Simulation summary

amorphous InGaZnO4 of low density (5.24 g/cm³), O vacancy holding two H (charge +1; as one H on metal and a hydroxyl; the missing O was bonded to 1 In, 1 Ga and 1 Zn; nearest metals Ga at 1.7 Å, Zn at 2.0 Å, Zn at 2.9 Å, In at 3.0 Å and In at 3.6 Å) by LAK on r²SCAN geometries (remark: not checked against measurements; a learned potential made the glass) => standard deviation of the whole ESR pattern from In, Ga and H hyperfine splittings 520.5 mT, standard deviation of the whole ESR pattern from In, Ga and H hyperfine splittings (without the nucleus that adds most) 40.3 mT, participation ratio of the spin (as a share of a cell of about 170 atoms) 0.036